BiCrS2 (#166) was studied in r²SCAN, where its V/N equals 21.9 Å³ per atom. La3Ag4Si2 (#12) was studied in r²SCAN, where its La 5d electron count per atom (filled states) equals 2.1, its barycentre of the filled part of the La 5d band referenced to the Fermi energy equals -2.36 eV, its La 4f electron count per atom (filled states) equals 0.2, its barycentre of the filled part of the La 4f band referenced to the Fermi energy equals -1.71 eV, its Ag 4d electron count per atom (filled states) equals 9.7 and its barycentre of the filled part of the Ag 4d band referenced to the Fermi energy equals -5.27 eV. Within r²SCAN, K3Ce2NpN6 (#12) is found to have a V/N of 17.4 Å³ per atom. Y2NiN2 (#139) was studied in r²SCAN, where its shear modulus equals 91.2 GPa, its E-modulus equals 228 GPa, its transverse contraction ratio equals 0.25, its ρ_calc equals 6.16 g/cm^3, its bulk modulus −V(∂P/∂V) equals 153 GPa and its universal anisotropy equals 0.45. Ti(AsO4)F (C2/c) was studied in r²SCAN, where its electron DOS mass m_de equals 3.8 m₀, its conduction band effective density of states N_c at room temperature equals 1.8e+20 cm^-3, its CB1–CB2 separation equals 0.10 eV, its effective mass (holes) equals 3.4 m₀, its density of states effective mass of holes equals 3.6 m₀ and its valence band effective density of states N_v at room temperature equals 1.7e+20 cm^-3. BaCuIn4 (#63) was studied in r²SCAN, where its electronic DOS at the Fermi energy equals 0.33 per eV per atom. YSc4 (#139) was studied in r²SCAN, where its zz component of the Y electric-field-gradient tensor in its principal axis system equals -2.33 ×10²¹ V/m² and its quadrupole asymmetry parameter for yttrium equals 0.00. Within r²SCAN, Ca3Pt4Sn4 (#217) is found to have an average atomic basin volume of calcium from Bader analysis of 16.2 Å3, an average atomic basin volume of platinum from Bader analysis of 29.4 Å3 and an average atomic basin volume of tin from Bader analysis of 26.0 Å3. EuNi2Sb2 (#139) was studied in r²SCAN, where its mean net atomic charge of Eu from Bader analysis equals 1.36 e, its mean net atomic charge of Ni from Bader analysis equals -0.27 e and its mean net atomic charge of Sb from Bader analysis equals -0.41 e. La2MnNi3Sb4 (#115) was studied in r²SCAN, where its density of states at the Fermi level with spin-orbit coupling equals 0.35 per eV per atom. Within r²SCAN+U, LuTiO3 (#9) is found to have a K/μ of 2.03, a longitudinal sound velocity v_L of 6.14 km/s, a v_t of 3.34 km/s, a v_m of 3.73 km/s, a Debye characteristic temperature of 482 K and a minimum lattice contribution to the thermal conductivity of 1.3 W/(m·K). Within r²SCAN, SrNiIrCu (#160) is found to have an electronic DOS at the Fermi energy of 0.43 per eV per atom.